First-principles data

1. ordered TiPtGe0.5Sn0.5 in R3m: MN15 calculated band gap 2.60 eV
2. PbCd4Se5 in Imm2, +3.6% shear strain between [100] and [010]: HSE06 hybrid DFT calculated band gap 1.90 eV
3. Na2LiSb (sodium lithium antimonide) in P63/mmc: HSE06 hybrid DFT calculated band gap 1.29 eV
4. ordered Hf3Mo0.5W0.5Co2 in I4/mmm: BEEF-vdW calculated band gap 0.00 eV
5. WTiO4 in Imm2: HSE12 calculated band gap 0.00 eV
6. tungsten dioxide in Fm-3m, ε_biax = -1% in the (001) plane: HSE06 hybrid DFT calculated band gap 0.00 eV
7. Na2Be2SbAs in P-3m1, 2 + 2 superlattice: GGA-PBEsol calculated band gap 0.62 eV
8. AlGaCdSSe3 in P1, ε_biax = +1% in the (001) plane: HSE06 hybrid DFT calculated band gap 2.89 eV
9. ordered Sc0.5In0.5N in P3m1, at a pressure of 12 GPa: HSE06 hybrid DFT calculated band gap 1.51 eV
10. Ga2InP2As in I-4m2, ε_biax = +3.6% in the (001) plane: HSE06 hybrid DFT calculated band gap 1.15 eV
11. ordered LaOBr0.5I0.5 in P4mm: HSE06+D3(BJ) calculated band gap 4.75 eV
12. W2GaC (tungsten gallium carbide) in R3m: DFT-LDA calculated band gap 0.00 eV
13. Cd3HgZn2Te6 (cadmium mercury zinc telluride) in Cm, +3% (100) biaxial strain, out-of-plane dimension fixed: HISS calculated band gap 1.46 eV
14. Nb-Mo-Pt-Ir compound NbMo5PtIr in Pmm2: HSE06 hybrid DFT calculated band gap 0.00 eV
15. Bi2Sr3Se4Te2 in R-3m: HSE06+D3(BJ) calculated band gap 1.07 eV
16. LuB2C2 in I4/mcm: OFR2 calculated band gap 0.00 eV [measured: LuB2C2 (phase not stated): band gap 0 eV (a metal, no gap)]
17. Be2Pb2BiSb3 (beryllium lead bismuth antimonide) in C2: HISS calculated band gap 0.00 eV
18. Mg2HgI6 (magnesium mercury iodide) in C2/m: DSH calculated band gap 3.00 eV
19. molybdenum dinitride in P63/mmc, at a pressure of 7.5 GPa: GGA-PBEsol calculated band gap 1.07 eV
20. KMgCuS2 in P2/c: mBJ calculated band gap 3.06 eV
21. lithium iodide in P-3m1, +1% strain along [1-100], no Poisson relaxation: DD-r2SCANH calculated band gap 6.67 eV [measured: unstrained LiI (Fm-3m): band gap 5.9 eV]
22. SnCaTeO6 in P312: r2SCAN meta-GGA calculated band gap 3.45 eV
23. KLaSeTe in R3m: HSE06 hybrid DFT calculated band gap 2.44 eV
24. ordered Ba0.25Sr0.75S in P4/mmm, at a pressure of 2 GPa: GGA-PBEsol calculated band gap 2.05 eV
25. HfTiSnO6 (hafnium titanium tin oxide) in P312, at a pressure of 4.5 GPa: HISS calculated band gap 4.54 eV
26. La2PtCu in Amm2, -3.6% biaxial strain in the (100) plane: LAK calculated band gap 0.00 eV
27. MgGa2HfO6 in R3, -1.2% uniaxial strain along [11-20]: HSE06 hybrid DFT calculated band gap 5.45 eV
28. K2PbI4 in C2/m: MN12-SX calculated band gap 3.34 eV
29. Cr-W-Ni compound CrW2Ni9 in P-3m1: OFR2 calculated band gap 0.00 eV
30. TaNbN (tantalum niobium nitride) in P-3m1: OFR2 calculated band gap 0.00 eV
31. alpha-gallium oxide, +3% (10-10) biaxial strain, out-of-plane dimension fixed: HSE06 hybrid DFT calculated band gap 3.83 eV [measured: unstrained Ga2O3 (α, corundum, R-3c): band gap 5.1 eV]
32. Rb2ZnO2 (rubidium zinc oxide) in Ibam: HSE06 hybrid DFT calculated band gap 3.57 eV